Simulation summary

At the r²SCAN level, Sr4Ni3AuIn4 (space group No. 6) shows a density of 6.787 g/cm³, a mean distance to the nearest neighbour of 2.874 Å, a lattice constant a of 7.549 Å, a lattice constant b of 4.537 Å, a lattice constant c of 8.450 Å and a β of the conventional cell of 91.11 °.